Calculated properties

[r2SCAN + spin-orbit coupling] Sr2Ti6O11N2 [Cm], electrons in the conduction band: 300 K Seebeck coefficient when doped to 1e+18 carriers per cubic centimeter = -686 μV/K, 300 K Seebeck coefficient when doped to 1e+19 carriers per cubic centimeter = -487 μV/K, 300 K Seebeck coefficient when doped to 1e+20 carriers per cubic centimeter = -287 μV/K, 300 K Seebeck coefficient when doped to 1e+21 carriers per cubic centimeter = -75 μV/K